First-principles data

crystal  space group  case  functional  result
cubic ordered In0.25Al0.75P  P-43m, No. 215  W_Al, an ordered alloy  r2SCAN  Bader charge of the W atom (defect charge +2) 1.26 e; Bader charge of the W atom (defect charge +1) 1.17 e
luzonite Ga3AlAs4  P-43m  W on Al's site, an ordered alloy  r2SCAN  Bader charge of the W atom (defect charge +1) 1.00 e; Bader charge of the W atom (defect charge -1) 0.74 e